First-principles data

According to r2SCAN+rVV10, the reaction OH* → O* + H* (decomposition of an adsorbed fragment; the group's H moves to a surface Si atom that is two bonds from its site, and its O atom bonds to a surface Ge atom that is bonded to its site) at the two atoms of one dimer (Si-OH and Si-H) on Si0.5Ge0.5(001)-(2×1) at the Si in-plane lattice parameter (ε = −2.0%), otherwise clean (in-plane supercell area 2.36 nm²) (remark: not checked against measurements; one random arrangement of the alloy) has an E_rxn of 0.36 eV and a reaction energy into the product at the optimal site identified of -0.73 eV.
At the rev-vdW-DF2 with HSE06 band edges level, the Cd_Sr defect in ferroelectric strontium bismuth tantalate (μi = μi(pure element) for every species) (remark: not checked against measurements) shows a formation energy (EF = Eg/2) of 5.03 eV and an equilibrium charge state for a mid-gap Fermi level of 0.00 e.
At the ωB97M-V//ωB97X-D3(BJ) level, the gas-phase reaction MoCl5 + Si(OH)(NH2)3 → Mo(OSi(NH2)3)Cl4 + HCl (second reactant: a molecular model of a silanol on nitride; surface modeled: silicon nitride) (remark: not checked against measurements; another of the model's groups binds in the highest saddle, which may lie too low) shows a H(TS) − H(separated reactants) at 298 K on the doublet (S = 1/2) surface of -39.7 kJ/mol.
At the HSE06 on r2SCAN geometries level, a Zn atom (bonded to 4 O; 2.87 Å from the defect) at interstitial H (charge -1; as a hydroxyl; nearest metals Zn at 2.3 Å, Zn at 2.5 Å, Zn at 2.6 Å, Zn at 2.6 Å and Ga at 2.8 Å) in amorphous ternary oxide containing gallium and zinc in a mole ratio of 1 to 1 (remark: such values missed their lab check; a learned potential made the glass; metals trap two of the electrons) shows a ⁶⁷Zn quadrupolar coupling constant C_Q of 10.3 MHz.
According to PBEsol, hafnium disilicide in No. 63 (C49-type, c < a < b, uniaxial tensile stress along [100], other stress components zero) (remark: past the first instability in r2SCAN) has a σ_true (tension, ε = 22.5%) of 21.3 GPa.
According to PBEsol, an isolated Ta atom adsorbed at the B-type ledge of Pt(111) (triangular microfacet geometry) (remark: the same calculation in r2SCAN+rVV10 missed its lab check on metal adatoms; the adatom is metastable, as it's lower once it enters or rearranges the surface) has an adatom adsorption energy at the lower step edge, referenced to the isolated atom (negative if bound) of -10.042 eV.
At the HSE06 on r2SCAN+rVV10 geometries level, a bilayer of ZrSSe (S-Zr-Se from the bottom) in AbC AbC stacking (sites lettered from the bottom, anions in capitals) (remark: not checked against measurements) shows a VBM at Γ relative to the vacuum level above of -6.476 eV, a VBM weight on layer 1 from the bottom of 24 %, a VBM weight on layer 2 from the bottom of 76 %, a conduction band minimum at M relative to the top vacuum level of -5.084 eV, a CBM weight on layer 1 from the bottom of 70 % and a CBM weight on layer 2 from the bottom of 30 %.
At the optB88-vdW//rev-vdW-DF2 level, the reaction Mo(N(CH3)2)4* + O* → Mo(CH3NCH2)(N(CH3)2)3* + OH* on Mo(321) precovered with 10.8 O per nm² (1.67 nm² cell) (remark: the same calculation in rev-vdW-DF2 missed its lab check on clean surfaces' barriers; the layer rearranges into a higher form than its reference, and a lower one may exist) shows an Ea relative to separately adsorbed reactants of 1.35 eV.
At the harmonic transition-state theory on RPBE//rev-vdW-DF2 level, the Ni(CH2CHCH2)2* → Ni(CH2CHCH2)* + CH2CHCH2* step on a mixed Al/Ni-terminated NiAl(110) slab carrying 2.1 co-adsorbed CH2CHCH2 per nm² beforehand (slab cell with a surface area of 0.94 nm²) (remark: may be too fast, as any rise to the separated fragments isn't counted) shows a log10 of the reactive sticking coefficient at 300 °C, neglecting site blocking by the layer of -16.5.
According to r²SCAN, Co in the Σ19 (331)[1-10] symmetrical tilt grain boundary of fcc Cu (dopant on Cu site, 3.59 dopant atoms/nm²) (remark: the solute's site lies off the boundary plane) has a shortest Co–Cu interatomic distance of 2.44 Å, a minimum Co–Co separation of 2.53 Å, a Bader charge qB of the Co impurity of 0.15 e, an additional expansion perpendicular to the boundary plane vs. the clean boundary of 0.01 Å and a Co impurity moment of 1.81 μ_B.
According to r2SCAN on r2SCAN+rVV10 geometries, a C atom (in C10H9Co2O4; bonded to O and Co, and to Ir of the surface; one of 2 alike) of reacted dicobalt hexacarbonyl tert-butylacetylene (split into C10H9Co2O4 (on Ir), 2 × CO (on Ir) and H (on Ir)) on clean (111) surface of iridium (coverage = 0.63/nm2) (remark: other products may be lower) has a Bader charge on C in the ground state of 0.86 e, an atoms-in-molecules (AIM) charge on C with the core vacancy present and its charge counted of 0.18 e and an adsorbate Bader electron gain in the core-hole state (overstates charge transfer) of 1.04.
According to r²SCAN, a Ga atom (bonded to 5 O at 1.87 to 2.01 Å) in amorphous InGaZnO_x (In/Ga/Zn molar ratio 3/2/1) (quenched structure 5, no defects) (remark: such values missed their lab check; a learned potential made the glass) has a ⁷¹Ga quadrupole coupling constant (C_Q) of -11.1 MHz and an EFG asymmetry parameter η of 0.35.
According to r2SCAN on HSE06 geometries, the Na_Al defect in α-alumina (charge +1, spin 3/2, about C3 symmetry, nucleus: O with 4 Al at 1.87 to 2.03 Å, 2.17 Å from the atom with the most spin, mean of 3 alike) (remark: the ground state is unsure) has a ¹⁷O quadrupolar coupling constant CQ of -5.02 MHz and a ∫(ρ↑ − ρ↓) dV over the atom's Voronoi cell of 0.288 electrons.
According to binary-encounter-Bethe (BEB) theory on G0W0 levels//ωB97X-D3(BJ), gaseous WO2(OMe)2 (name: dimethoxodioxotungsten) (remark: not checked against measurements) has a Maxwellian electron-impact ionization rate coefficient at Te = 2 eV of 2.2e-16 m³/s, a Maxwellian electron-impact ionization rate coefficient at Te = 3 eV of 2.2e-15 m³/s, a Maxwellian electron-impact ionization rate coefficient at Te = 5 eV of 1.7e-14 m³/s and a Maxwellian electron-impact ionization rate coefficient at Te = 10 eV of 1e-13 m³/s.
At the r²SCAN level, an In atom (with a share of the trapped electrons; neighbours O at 2.12, 2.13, 2.13 and 2.51 Å; nearest metal Ga at 2.53 Å; 3.01 Å from the defect) at interstitial H (charge -1; as a hydroxyl; nearest metals Ga at 2.2 Å, Ga at 2.4 Å, In at 2.7 Å, In at 3.0 Å and Ga at 3.2 Å) in amorphous ternary oxide containing indium and gallium in a mole ratio of 1 to 5 (remark: not checked against measurements; a learned potential made the glass; metals trap two of the electrons, and in HSE06 such forms are almost never as stable as charge +1; includes a lasting rearrangement of the glass; without the cell's charged background, about 0.2 eV higher per unit of positive charge; with the core hole its sign may differ) shows an In 1s XPS binding energy shift (initial-state approximation) referenced to the mean of all In sites in the defect-free film of 0.32 eV and a ΔEB(In 1s, initial state) with respect to the same site in the defect-free cell of -0.09 eV.
According to r2SCAN+rVV10, the ligand transfer F* + Ga(CH3)3 → CH3* + GaF(CH3)2, which hands CH3 to a top Zr atom (originally bonded to 6 F) on β-phase ZrF4(-111) (1.80 nm² slab cell) has a Bader charge of the reacting Zr atom at the transition state of 2.77 e, a Bader charge of the reacting F atom at the transition state of -0.74 e, a Bader charge of the reacting Ga atom at the transition state of 1.46 e and a Bader charge of the reacting C atom at the transition state of -0.47 e.
According to binary-encounter-Bethe (BEB) theory on G0W0 levels//ωB97X-D3(BJ), gaseous SiF3(OSiH3) (name: trifluoro(siloxy)silane) (remark: not checked against measurements) has an incident electron energy at maximum ionization cross section of 96 eV.
According to RPBE on rescaled rev-vdW-DF2 geometries, Co/Si-terminated CoSi(100) with one Si atom 3.0 Å below the surface replaced by Pd (remark: the same calculation in rev-vdW-DF2 missed its lab check on pure metals; the clean slab may be magnetic) has a substitutional formation energy E_form (Pd supplied by solid palladium, Si removed to solid silicon) of 2.05 eV.
According to r2SCAN on HSE06 geometries, a nearest-neighbor H_i–Sc_Hf pair in polar orthorhombic hafnium oxide in No. 29 (charge -1, spin 1/2, about C1 symmetry, nucleus: Sc with 7 O at 2.11 to 2.31 Å and 1 H at 2.39 Å, part of the defect, 2.39 Å from the atom with the most spin) (remark: transition-metal guests' couplings missed their lab check; this charge is never the stable one; the electron may be partly the host's own) has an isotropic ⁴⁵Sc hyperfine coupling constant A_iso of -3.96 MHz and a ⁴⁵Sc dipolar hyperfine coupling constant T (A∥ = a_iso + 2T) of -0.51 MHz.
At the HSE06 level, a silicon dangling bond bonded to three N with As substituted for the silicon atom, near the interface of Si3N4 on the polar faces of GaN (interface 2, GaN (000-1) (N face)/amorphous Si3N4, d = 1.0 Å into the Si3N4) (remark: one site in one model; one charge is only metastable; includes a wider rearrangement of the stack; this method missed its lab check) shows a defect transition level (0/-2) above EV of GaN of 3.35 eV and a defect transition level (-1/-2) above EV of GaN of 3.33 eV.
At the HSE06 on r2SCAN+rVV10 geometries level, an unsupported 2-cation-layer (010) slab cleaved from ferroelectric o-ZrO2 (Pca21) (polar axis: c, surface substitution: one O by 2 F, substitutions per face: 2, cell area: 27 Å²) (remark: not checked against measurements; it may have no barrier to the lower form; only metastable; the k-mesh can miss a band edge) shows an Eea relative to the bulk conduction-band edge (mean of both sides) of 5.30 eV.
According to DD-RSH-CAM, the Ge_Al defect in ordered In0.25Al0.75As in No. 215 (chemically ordered alloy) (remark: this method missed its lab check) has a highest stable defect charge state of 1 e and a lowest stable charge state of -1 e.
According to DD-PBE0 on r2SCAN+rVV10 geometries, 8-formula-unit perovskite BaTiO3 supercell with 1 La_Ba and 1 K_Ba (most stable configuration found, cell and ions fully relaxed, Cm symmetry) (remark: not checked against measurements) has a calculated E_gap of 3.73 eV.
At the r2SCAN + one-dimensional multiphonon theory with HSE06 coupling level, the As_Ga defect in β-gallium oxide in No. 12 (4-fold O-coordinated Ga site, mean distance 1.84 Å, total magnetic moment 0 μB for q = +2 and 1 μB for q = +1) (remark: one charge is never the lowest (negative U); from an extrapolated curve; other routes probably dominate; such values missed their lab check badly, and real capture can be far faster) shows a direct multiphonon electron capture cross-section at 300 K, charge state +2 of 6.9e-15 cm².